Simulation summary

* PbAlPuO$_{6}$ [P$\bar{3}$1c]: r2SCAN V/N 14.1 Å3/atom
* La3In2Ga4 [C2/m]: r2SCAN shear modulus G 47.5 GPa, E-modulus 115 GPa, Poisson's ratio ν 0.21, ρ 6.59 g/cm³, inverse volume compressibility 63.3 GPa, universal elastic anisotropy index 0.16